DFT results

DFT-r2SCAN run on Sc4SbS3 in P63/mmc, Pb substituting for Sb, 1 in 6 finished: substitution energy = 1.34 eV
SOGGA run on Au2Cu13 in P-1, Li substituting for Au, 1 in 4 (remark: doubtful: it includes the strain energy of another functional's geometry) finished: substitution energy = -0.09 eV
optPBE-vdW run on Cu9GaAl2 in P4/mmm, Pb substituting for Al, 1 in 8 (remark: doubtful: it includes the strain energy of another functional's geometry) finished: substitution energy = 2.17 eV
DFT (LDA) run on YGe2NbO8 in I-4m2, Bi atom occupying a Ge lattice site (site 1 of 2), 1 in every 6 substituted (remark: doubtful: it includes the strain energy of another functional's geometry) finished: substitution energy = 4.24 eV
r2SCAN+rVV10 run on lithium hexafluoroplumbate in R3, Ni atom occupying a Li lattice site (site 1 of 2), 1 in every 8 substituted finished: substitution energy = 2.73 eV
r2SCAN+D3(BJ) run on Se2S in P2_1, Sb atom occupying a Se lattice site (site 2 of 2), 1 in every 24 substituted finished: substitution energy = 0.36 eV
DFT-HSE06 run on hexagonal lanthanum oxide in P-3m1, Si atom occupying an O lattice site (6-fold site), 1 in every 18 substituted finished: substitution energy = 8.66 eV
PET-MAD-S 1.6 (machine-learned potential) run on Cu3AsSe4 in I-42m, Sb atom occupying a Se lattice site, 1 in every 16 substituted finished: substitution energy = 0.85 eV
r2SCAN+rVV10 run on NiSr2PoO6 in C2/m, Se atom occupying an O lattice site (5-fold site), 1 in every 18 substituted finished: substitution energy = 3.76 eV
SevenNet-0+D3(BJ) (machine-learned potential) run on In8As5Sb3 in Pm, Ti substituting for In (site 8 of 8), 1 in 16 finished: substitution energy = -0.08 eV
DFT-HSE06 run on InAg3 in C2/m, Ge atom occupying an In lattice site, 1 in every 8 substituted finished: substitution energy = 0.87 eV
DFT-HSE06 run on Ni2SnAs in Pmmn, Ge substituting for Sn, 1 in 8 finished: substitution energy = 0.23 eV